First-principles data

m-Hf0.5Zr0.5O2 (space group P21/c) with substitutional Ta at 3.12% of cation sites and N at 1.56% of anion sites, no applied stress, one SQS realization with cell contents Zr16Hf15TaO63N by LDA (remark: not checked against measurements) -> mean optical dielectric constant 5.23
monoclinic ZrO2, space group P21/c, with Zn on 3.12% and Mo on 3.12% of cation sites, no applied stress, one SQS realization with cell contents Zr30ZnMoO64 by r2SCAN+rVV10 (remark: not checked against measurements) -> mean optical dielectric constant 5.01
monoclinic (P21/c) Hf0.5Zr0.5O2 with Al on 6.25% of the cation sites, Ga on 6.25% of the cation sites and compensating vacancies on 3.12% of the O sites, stress-free, one quasi-random Hf14Zr14Al2Ga2O62 cell by r2SCAN+rVV10 (remark: not checked against measurements) -> mean optical dielectric constant 4.56
t-phase ZrO2 (P42/nmc) with 6.25% La (cation-site basis) and 1.56% compensating O vacancies (O-site basis), in-plane lattice fixed to the polar phase's (001) plane at -3% biaxial strain, most stable orientation of this phase, one Zr30La2O63 special quasirandom structure by PBEsol (remark: not checked against measurements) -> mean optical dielectric constant 5.51